{"formula": "Nb4GaTe6Se2", "sg": "Imm2, #44", "xc": "r2SCAN", "a-axis lattice constant [Å]": 7.839, "length of lattice vector b [Å]": 7.971, "c-axis lattice parameter [Å]": 11.04}
{"formula": "Y2LuScS6", "sg": "C2/m, #12", "xc": "optPBE-vdW", "average volume per atom [Å³ per atom]": 22}
{"formula": "SnGeSi2Se8", "sg": "C2, #5", "case": "neutral vacancy on the Sn sublattice (VSn), 48 atoms/cell", "xc": "PBEsol", "net spin magnetization integrated over the cell [μB]": 2, "largest single-site spin moment (m_max) [μB]": 0.302}
{"formula": "In3Ga4AlAs8", "sg": "Pm, #6", "xc": "PET-OMat-S (machine-learned potential)", "average volume per atom [Å³ per atom]": 26}
{"formula": "PdNiCu", "sg": "I4mm", "xc": "HSE06", "DOS near E_F (about ±0.4 eV) [states/eV per atom]": 0.417, "spin polarisation near the Fermi level [%]": -39.38, "largest single-site spin moment (m_max) [μB]": 1.205}
{"formula": "KMnCO3F", "sg": "P-6c2", "case": "Au substituting for Mn, 1 in 6", "xc": "r2SCAN", "remark": "not the ground state", "net spin magnetization integrated over the cell [μB]": 24, "largest single-site spin moment (m_max) [μB]": 4.384}
{"formula": "LaNbMnGe2", "sg": "I-4m2", "case": "(100) surface, 8.1 Å film", "xc": "PBEsol+DMFT", "long-time d-shell moment in the paramagnet (maximum over sites) [μB]": 3.375, "largest unscreened (instantaneous) d-shell local moment [μB]": 3.554}
{"formula": "SrPt2Zn4", "sg": "P42/mnm, #136", "xc": "PBEsol", "average volume per atom [Å³ per atom]": 17}
{"formula": "Sr3Au2Ga4", "sg": "C2/m, #12", "case": "(001) surface plane, film 16.9 angstroms in thickness", "xc": "PET-OMat-S (machine-learned potential)", "γ_surf [J/m2]": 0.4}
{"formula": "Ta4Rh", "case": "thin (110)-oriented layer, film thickness ~10 Å, {310}-oriented with respect to the parent cubic axes", "xc": "r2SCAN", "vacuum work function [eV]": 4.1}
{"formula": "ordered CdS0.8Te0.2", "sg": "I-4m2, #119", "case": "(100) surface plane, film 8.5 angstroms in thickness", "xc": "r2SCAN+rVV10", "ionisation energy [eV]": 5.5}
{"formula": "Cd3HgS2Te2", "sg": "R3m", "case": "I substituting for Te (next to 1 Cd and 3 Hg), 1 in 8", "xc": "r2SCAN+D3(BJ)", "remark": "doubtful: it includes the strain energy of another functional's geometry", "substitution energy [eV]": 0.1}
{"formula": "Hf2Nb3TiC6", "sg": "C2/m, #12", "case": "(100) surface plane, film 9.5 angstroms in thickness", "xc": "rev-vdW-DF2", "calculated bandgap energy [eV]": 0.0}
{"formula": "Zr2Ag3", "sg": "I4/mmm, #139", "case": "(110) surface plane, film 9.5 angstroms in thickness", "xc": "LDA", "vacuum work function [eV]": 4.4}
{"formula": "Ba3Sn8Bi", "sg": "P3m1, #156", "xc": "MACE-MPA-0 (machine-learned potential)", "formation energy from the elements [eV/atom]": -0.4}
{"formula": "cesium pentafluoroaluminate (Cs2AlF5)", "sg": "P4/mmm, #123", "xc": "r2SCAN", "hole effective mass (harmonic mean over directions) [m0]": 4.171, "Voigt–Reuss–Hill shear modulus [GPa]": 17.08, "polycrystalline Young's modulus (Hill) [GPa]": 42.95, "elastic tensor component C11 [GPa]": 51.96, "elastic tensor component C12 [GPa]": 5.74, "elastic tensor component C13 [GPa]": 20.14}